Simulation summary

Cu3SbSe4 [I-42m] by HSE06 with spin-orbit coupling -> narrowing of HSE06's band gap by spin-orbit coupling 0.00 eV
NaSi2N3 [Cmc21] by hybrid DFT (HSE06) -> energy of formation -1.10 eV/atom
titanium iron beryllium silicide TiFeBeSi [F4̄3m] by DFT (r2SCAN) -> bulk modulus 203 GPa
strontium mercury oxide Sr₂HgO₃ [Amm2] by DFT (r2SCAN) -> calculated least direct gap 2.55 eV
ScMgRuAu intermetallic [F4̄3m] by DFT (r2SCAN) -> density 9.15 g/cm³, cohesive energy 4.37 eV/atom, states at Fermi level 0.23 per eV per atom
lutetium manganese copper carbide Lu₁₀Mn₁₂CuC₁₈ [I4̄3m] by DFT (r2SCAN) -> density 9.04 g/cm³, energy above competing phases 13 meV/atom, cohesive energy 5.78 eV/atom, states at Fermi level 0.26 per eV per atom
LiHfSn intermetallic [P6₃/mmc] by DFT (r2SCAN) -> shear modulus 66.8 GPa
lithium calcium chromium fluoride LiCaCrF₆ [P3̄1c] by r2SCAN+U -> volume 12.2 Å³/atom
lithium copper tantalum telluride LiCu₂TaTe₄ [I4̄2m] by r2SCAN+rVV10 -> calculated least direct gap 1.40 eV
sodium silver aluminum fluoride NaAg₂AlF₆ [Fm3̄m] by DFT-PBE -> energy of formation -2.34 eV/atom
potassium iron palladium fluoride KFePdF₆ [F4̄3m] by r2SCAN+U -> net moment 0.78 μB/atom
cesium silver antimonide Cs₂AgSb [Cmcm] by hybrid DFT (HSE06) -> calculated band gap 1.75 eV
CaCdS2 [P3m1] by HSEsol -> energy of formation -1.45 eV/atom
TlPbI3 [Cmcm] by hybrid DFT (HSE06) -> calculated least direct gap 2.86 eV; vs measured: band gap = 2.3 eV
Re₃S₄Br [P1̄] by DFT-PBE -> energy of formation -0.57 eV/atom
LaLuO₂F₂ [P2/c] by hybrid DFT (HSE06) -> calculated least direct gap 6.35 eV, density 7.03 g/cm³, energy above competing phases 16 meV/atom
lanthanum chromium nitride LaCrN₂ [P4/nmm] by DFT-PBE -> calculated band gap 0.00 eV
pentalithium gallate (Li₅GaO₄) [P4̄2m] by r2SCANh -> energy of formation -1.99 eV/atom
Be3As2 [I-42d] by diffusion Monte Carlo on cohesion (with LDA's fixed nodes) -> cohesive energy by diffusion Monte Carlo 3.33 eV per atom
VSiF₆ [R3̄] by PBEsol, on the structure from r2SCAN+U -> electronic permittivity in PBEsol 2.32
Li₇Rh intermetallic [Fm3̄m] by DFT (r2SCAN) -> energy of formation 0.01 eV/atom
potassium magnesium hydride K₃MgH₅ [I4/mcm] by DD-RSH-CAM -> calculated band gap 6.26 eV
IrO2F2 [P21/c] by DFT (r2SCAN) -> density 7.17 g/cm³, energy above competing phases 81 meV/atom, cohesive energy 3.98 eV/atom, states at Fermi level 0.13 per eV per atom
La₂TaSbO₈ [Cm] by hybrid DFT (HSE06) -> energy of formation -2.88 eV/atom